At the r2SCAN+rVV10 level, zb-GaN:Gd with Gd on 50% of cation sites (stress-free, one quasi-random Ga24Gd24N48 cell) (remark: not checked against measurements) shows an a-axis length of 4.892 Å.